ZnMg3S4 in P-43m, temperature: 300, mass of: Mg, mass: 65.4 by Boltzmann equation in r2SCAN, with Mg's mass set to 65.4 -> Tr(κ_ph)/3 at T = 300 K from the phonon Boltzmann equation at the r2SCAN level, with one atomic species assigned a different mass 24.49 W/(m K), phonon thermal conductivity κ_ph in the highest-κ direction at 300 K, from the Boltzmann equation with r2SCAN and a modified mass for one element 24.49 W/(m K), r2SCAN BTE phonon thermal conductivity κ_ph in the direction of poorest heat conduction at 300 K, with one element assigned a different mass 24.49 W/(m K), ratio of maximum to minimum directional lattice thermal conductivity at 300 K from the Boltzmann transport equation with r2SCAN and an altered atomic mass for one element 1.00, isotopically pure average lattice thermal conductivity at 300 K (r2SCAN, BTE, one element's mass changed) 26.42 W/(m K), average frequency-normalised phonon broadening at 300 K from Boltzmann transport in r2SCAN with a modified mass for one element 1.47 %